Calculated properties

Q: What does DFT-HSE06 give for the (001) MgV4S8 surface (space group F-43m) (film thickness 14.6 Å) (remark: doubtful: the cells may be in different spin or electronic states, so their differences needn't come from the stated change)?
A: The maximum spin magnetic moment on a single atom is 1.725 μB.